First-principles data

MoP [P-6m2], migration of the C interstitial; RPBE on rescaled r2SCAN geometries (remark: not checked against measurements); migration barrier for 3D diffusion without ZPE correction 1.74 eV; 3D diffusion barrier with r2SCAN zero-point correction 1.74 eV
PtAl2 [Fm-3m], migration of the N interstitial; PBEsol on rescaled r2SCAN geometries (remark: not checked against measurements; the lowest interstitial has a host atom off its site, which may take a high barrier to reach; in the undisturbed crystal it would dissolve less, bind to vacancies much more strongly and perhaps move faster); migration barrier for 3D diffusion without ZPE correction 1.36 eV; 3D diffusion barrier with r2SCAN zero-point correction 1.34 eV